* tetragonal AuPt2 (110) (I4/mmm, no. 139), 4.0 Å slab: EAM (force field) surface energy 1.06 J/m^2